First-principles data

Calculations on As1 B4 P1 Sb2 (space group R3m) (2/2 superlattice) with DFT (PBEsol) yield a hole effective mass m_h* harmonically averaged over directions of 0.237 mₑ.
Calculations on Zn2AlInP2S2 (space group R3m) (2 + 2 superlattice) with BLYP yield a hole effective mass m_h* harmonically averaged over directions of 0.293 mₑ.
With DFT (PBEsol), we obtain for magnesium phosphide (space group Pn-3m) a hole effective mass m_h* harmonically averaged over directions of 0.612 mₑ.
Calculations on KNaH2O2 (space group Pm) with DFT (PBEsol) (remark: doubtful) yield a hole effective mass m_h* harmonically averaged over directions of 1.595 mₑ.
Calculations on Mo2 S4 Se3 Te1 W2 (space group Pm) (2/2 superlattice) with DFT-LDA yield a hole effective mass m_h* harmonically averaged over directions of 0.930 mₑ.
Calculations on La1 Lu1 O8 Ta2 (space group P-1) (2/2 superlattice) with DFT (PBE) (remark: doubtful) yield a hole effective mass m_h* harmonically averaged over directions of 2.268 mₑ.
With DFT (PBEsol), we obtain for Cd1 Mg2 Te4 Zn1 (space group P-4m2) (1/1 superlattice) a hole effective mass m_h* harmonically averaged over directions of 0.277 mₑ, a shear modulus (VRH average) of 14.31 GPa, a modulus of elasticity (Hill average) of 38.42 GPa, an elastic modulus C11 of 64.36 GPa, an elastic modulus C12 of 22.64 GPa and an elastic modulus C13 of 34.63 GPa.
With SCAN, we obtain for rock-salt calcium telluride a hole effective mass m_h* harmonically averaged over directions of 0.351 mₑ.